Computed values

formula & space group & method & result \\
\hline
tetragonal Ag2SmSi2 & I4/mmm, tetragonal & r2SCAN & C11 175 GPa; C12 60.6 GPa; C13 73.8 GPa; C33 179 GPa; C44 75.1 GPa; C66 55.3 GPa \\
tetragonal Zr4Sc5 & I4/mmm, tetragonal & r2SCAN & C11 107 GPa; C12 32.2 GPa; C13 52.4 GPa; C33 86.8 GPa; C44 44.2 GPa; C66 15.8 GPa \\
InTe5 & Cm & r²SCAN+rVV10 & C44 2.7 GPa; C55 6.1 GPa; C66 4.1 GPa; C15 1.4 GPa; C25 6.7 GPa; C35 7.6 GPa \\
monoclinic VCrCa2O6 & P2_1/c, monoclinic & r²SCAN+U & C11 318 GPa; C12 137 GPa; C13 122 GPa; C22 308 GPa; C23 117 GPa; C33 346 GPa \\
hexagonal VTiCAs & P6_3mc, hexagonal & r2SCAN & C11 339 GPa; C12 112 GPa; C13 129 GPa; C33 356 GPa; C44 175 GPa \\
LiGaBr3 & P21/m & r²SCAN+rVV10 & C46 1.9 GPa \\
orthorhombic Zn4Au2Pt & Cmmm, orthorhombic & r2SCAN & C44 23.6 GPa; C55 47.9 GPa; C66 61.1 GPa \\
dmitryivanovite (calcium monoaluminate) & - & r2SCAN & C46 8.9 GPa \\